Q: What does r2SCAN meta-GGA give for Mn2FeCo2 (001) in I4/mmm, No. 139?
A: The surface energy is 1.6 J/m2.

Q: What does r2SCAN+rVV10 give for the (110) surface of PdSeS in Cc?
A: The surface energy is 0.9 J/m2.

Task: estimate the r2SCAN+rVV10 result for Ag2HgSiTeS3 (110) in Cm, No. 8.
Answer: surface energy 0.4 J/m2

Task: estimate the r2SCAN meta-GGA result for the (10-10) surface of Ir2B3 in P63/mmc.
Answer: surface energy 1.5 J/m2

Task: estimate the r2SCAN+rVV10 result for InAl2BiSb2 (11-20) in P3m1, No. 156.
Answer: surface energy 0.6 J/m2

Task: estimate the r2SCAN meta-GGA result for the (112) surface of HfZrCo2Sb2 in P-4m2 (no spin).
Answer: surface energy 1.9 J/m2

Task: estimate the r2SCAN meta-GGA result for the (01-12) surface of Rb2Mo3O9(TeO3) in R3.
Answer: surface energy 0.3 J/m2

Task: estimate the r2SCAN meta-GGA result for ScAlO3 (10-11) in P63/mmc, No. 194.
Answer: surface energy 1.6 J/m2

Q: What does r2SCAN meta-GGA give for TiNbRu2 (130) in Cmmm, No. 65?
A: The surface energy is 2.4 J/m2.

Task: estimate the r2SCAN+rVV10 result for MgBe4S5 (301) in P21, No. 4.
Answer: surface energy 0.7 J/m2

Task: estimate the r2SCAN meta-GGA result for CoAl3 (10-10) in P63/mmc, No. 194 (no spin).
Answer: surface energy 1.5 J/m2

Task: estimate the r2SCAN+rVV10 result for KAl3SnP4 (0001) in P63mc, No. 186 (remark: may be polar).
Answer: surface energy 0.7 J/m2

Task: estimate the r2SCAN meta-GGA result for V2Mn5Co2Al3 (107) in I-4m2, No. 119.
Answer: surface energy 2.3 J/m2

Task: estimate the r2SCAN+rVV10 result for Mo2Tc (001) in I4/mmm, No. 139.
Answer: surface energy 3.4 J/m2

Q: What does r2SCAN meta-GGA give for Pt2SnO6 (001) in C2/m, No. 12?
A: The surface energy is 0.5 J/m2.

Task: estimate the r2SCAN meta-GGA result for Ta3Ru (001) in P4/mmm, No. 123.
Answer: surface energy 2.8 J/m2

Q: What does r2SCAN meta-GGA give for the (01-15) surface of CuPt-ordered GaAlAs2 in R3m (remark: may be polar)?
A: The surface energy is 1.1 J/m2.

Q: What does r2SCAN meta-GGA give for Cs2NaLiHfO4 (100) in P-1, No. 2?
A: The surface energy is 0.4 J/m2.

Q: What does r2SCAN meta-GGA give for Ba2HfTiO6 (211) in Fm-3m, No. 225?
A: The surface energy is 1.3 J/m2.

Q: What does r2SCAN+rVV10 give for NbSeBr3 (10-1) in P2/c, No. 13?
A: The surface energy is 0.2 J/m2.

Q: What does r2SCAN+rVV10 give for ZnBeTeSe (11-20) in R3m, No. 160?
A: The surface energy is 0.6 J/m2.

Task: estimate the r2SCAN meta-GGA result for the (10-12) surface of Tc in P63/mmc.
Answer: surface energy 3.0 J/m2

Q: What does DFT (PBEsol) give for Nb6N7 (02-21) in R-3, No. 148?
A: The surface energy is 1.8 J/m2.

Task: estimate the DFT (PBEsol) result for ZrCd2 (001) in I4/mmm, No. 139.
Answer: surface energy 0.9 J/m2